Formula, Space group, Case, Method, Remark, Surface energy σ [J/m^2]
Ga₃NPSb, P3m1, "(11-20) surface plane, 7.5 Å thick film", HSE06, doubtful: it includes the strain energy of another functional's geometry, 0.06
SrS3, P-421m, "(100) surface, 13.3 Å film", mBEEF, doubtful: it includes the strain energy of another functional's geometry, 0.32
BeZnS₂, Pmn2₁, "(0 1 0) surface plane, 14.5 Å thick film", r2SCAN, -, 0.62
La2Ni2In, P4/mbm, "(100) surface, 3.8 Å film", r2SCAN, -, 1.01